| Formula | Symmetry | System | Functional | Remark | Result |
|---|---|---|---|---|---|
| gaseous CoCl2(NHMe2) | - | name: dichloro(dimethylamine)cobalt | G0W0@ωB97X-D3(BJ)//ωB97X-D3(BJ) | not checked against measurements | electron binding energy of occupied level 1, numbered downward from the highest with degenerate levels taken together 9.8 eV; electron binding energy of occupied level 2, numbered downward from the highest with degenerate levels taken together 10.0 eV; electron binding energy of occupied level 3, numbered downward from the highest with degenerate levels taken together 10.2 eV; electron binding energy of occupied level 4, numbered downward from the highest with degenerate levels taken together 10.5 eV; electron binding energy of occupied level 5, numbered downward from the highest with degenerate levels taken together 11.1 eV; electron binding energy of occupied level 6, numbered downward from the highest with degenerate levels taken together 11.2 eV |
| MgZn3Se4 | P-43m, no. 215 | Co atom occupying a Mg lattice site, ordered phase of the alloy | r2SCAN with HSE06 band edges | a charge may not be stable; this method missed its lab check | maximum stable charge state 1 e |